{"compound": "rutile titanium dioxide", "space_group": "P42/mnm", "system": "substitutional Ta impurity at the Ti site, charge 0, spin 1/2, about C2v symmetry, nucleus: Ti with 6 O at 1.92 to 2.00 Å, 3.56 Å from the atom with the most spin, mean of 2 alike", "method": "HSE", "remark": "hardly checked against measurements for such a metal; the defect's images may have set the spin's place; the orbital term is left out, and may be large", "A_dip(⁴⁷Ti) (A∥ = A_iso + 2A_dip) [MHz]": -0.40}